[rev-vdW-DF2] Ta(CH₃)(ads) on TaSi₂(10-12) with Si termination: shortest bond from adsorbate Ta to surface Si = 2.56 Å, shortest bond from adsorbate Ta to surface Ta = 3.15 Å, Ta-C bond length within the adsorbate = 2.16 Å, longest C-H bond length within the adsorbate = 1.11 Å